Computed values

Task: estimate the PBE+D3(BJ) result for ordered GaSe0.875S0.125 (P3m1, no. 156) (at 0.5 GPa).
Answer: ΔV/V_0 -1.617 %

Q: What does PBE+D3(BJ) give for BiPrTe2Cl2 (P4mm, no. 99) (+1% uniaxial strain along [110], other dimensions held)?
A: The ⟨d_NN⟩ is 2.921 Å, the minimum distance from Bi to its nearest neighbors is 2.940 Å and the maximum distance from Bi to its first-shell neighbors is 3.321 Å.